Calculated properties

Calculations on MnCo10Al9 [I4/m] with r2SCAN meta-GGA yield a volume per atom of 11.4 Å3/atom.